Simulation summary

r2SCAN gives O9 Sc2 Y4 [P2$_{1}$/c] a calculated E$_{g}$ of 4.23 eV. DD-PBE0 gives AcLaTl2Se4 [P2/m] a calculated E$_{g}$ of 2.51 eV. MS-B86bl gives the (010) surface plane of Ge2 Pd2 Pt1 [Cmc2$_{1}$] (20.4 Å film) a calculated E$_{g}$ of 0.00 eV. LDA gives the (110) surface plane of Al1 Nb1 Rh2 [P4/mmm] (4.1 Å film) a calculated E$_{g}$ of 0.00 eV. r2SCAN predicts that the (100) surface plane of Mo3 Nb1 W1 [I4mm] (9.5 Å film) has a calculated E$_{g}$ of 0.00 eV. HSE06 gives the (100) surface plane of Mn1 Pt2 Zr1 [I4/mmm] (6.0 Å film) a calculated E$_{g}$ of 0.00 eV. HSE06 predicts that calcium titanium sulfide (CaTiS$_{3}$) [I4/mcm] has a calculated E$_{g}$ of 0.63 eV. HSE06 gives Ga1 In3 K4 S8 [P1] a calculated E$_{g}$ of 3.27 eV. HSE06 gives the (110) surface plane of Al1 Co2 Ta1 [Fm-3m] (4.2 Å film) a calculated E$_{g}$ of 0.00 eV. TM gives the (110) surface plane of Be1 Te2 Zn1 [I-42d] (8.3 Å film) a calculated E$_{g}$ of 2.06 eV. HISS predicts that a film with its surfaces parallel to the (100) planes of Bi1 Ge2 Hf1 O8 (about 10 Å thick) has a calculated E$_{g}$ of 0.00 eV. HISS predicts that the (10-10) surface plane of Al1 Ni4 Zn1 Zr2 [P-3m1] (14.1 Å film) has a calculated E$_{g}$ of 0.00 eV. HISS predicts that the (001) surface plane of Au4 Cu4 Ge1 [I4/mmm] (3.8 Å film) has a calculated E$_{g}$ of 0.00 eV. HISS predicts that S4 Sn1 V1 [C2/m] (remark: doubtful: the run may have ended in a false, metastable or unconverged electronic or spin state) has a calculated E$_{g}$ of 0.00 eV. HISS predicts that the (11-20) surface plane of Cd1 Hg3 S2 Te2 [R3m] (8.7 Å film) has a calculated E$_{g}$ of 1.89 eV. sX-LDA predicts that Cu1 Hf1 S3 Tl1 [Cmcm] has a calculated E$_{g}$ of 1.48 eV.